crystal & symmetry & case & functional & remark & result \\
\hline
SnGe2SiO8 & P3 & - & SevenNet-0 (machine-learned potential) & without LO-TO splitting & ω$_{max}$(Γ) 1091 cm^-1 \\
KTiOS & No. 25 & - & PBE & - & DOS within ~0.2 eV of E$_{F}$ 0.481 states/eV per atom; mean Fermi velocity ⟨v$_{F}$⟩ 1.794 10⁵ m/s; spin polarization ratio near the Fermi energy 93.36 %; highest spin moment of any atom 0.710 Bohr magnetons \\
Cd$_{3}$Sn$_{5}$O$_{8}$ & No. 99 & - & PBE+D3(BJ) & - & volume 17.6 Å3/atom \\
CoNi$_{3}$Ge$_{2}$Si$_{2}$ & No. 6 & - & PBE & - & DOS within ~0.2 eV of E$_{F}$ 0.304 states/eV per atom \\
bismuth sulfide & - & isolated sheet, ε = +6% along the shortest lattice translation, zero transverse strain & PBE+D3 & - & electron affinity χ 5.74 eV \\
V2O5 & Pmma & on the lattice of Ta2O5 & PBEsol & - & DOS within ~0.4 eV of E$_{F}$ 0.240 states/eV per atom \\
Mg3ScGaO6 & R3m & - & mBJ & - & computed band gap E$_{g}$ 4.66 eV \\
cubic Laves phase NbCo$_{2}$ & - & - & PBEsol & - & DOS within ~0.2 eV of E$_{F}$ 1.562 states/eV per atom; highest spin moment of any atom 0.000 Bohr magnetons \\
BaCd2S3 & Cmmm & - & LAK & doubtful: it includes the strain energy of another functional's geometry & E$_{form}$ -1.15 eV per atom \\
GeSc$_{2}$SeTe$_{3}$ & No. 44 & - & PET-OMat-S (machine-learned potential) & - & lowest q = 0 optical phonon frequency ν$_{opt}$ (minus sign if imaginary) -60.47 cm^-1 \\
marcasite-type ruthenium diantimonide & - & +1% equibiaxial strain in (001) & rev-vdW-DF2 & - & energy relative to the unstrained structure 3.935 meV atom⁻¹; mean in-plane normal stress in the tension-positive convention 2.773 GPa \\
cubic manganese hexafluorozirconate & - & - & MS2 & - & magnetic moment 0.62 Bohr magnetons per atom \\